Simulation summary

Si(100)-(2×1), with one F on each dimer atom, surface Si atom (bonded to F and Si, and to O and Ru of the adsorbate; 0.8 Å below the adsorbate-free surface's top heavy atom) beside reacted RuO4 (split into O2Ru (on Si) and 2 × O (on Si)), coverage 0.85 per nm² by r2SCAN+rVV10 (remark: other products may be lower) -> Si-F bond distance 1.59 Å, length of the Si–Si bond 2.36 Å, interatomic distance of the Si-O bond (substrate to adsorbate) 1.62 Å, interatomic distance of the Si-Ru bond (substrate to adsorbate) 2.33 Å